Compound & System & Functional & Workfunction [eV] \\
\hline
Ca & (0001) film, about 13 Å thick & HISS+SOC & 3.20 \\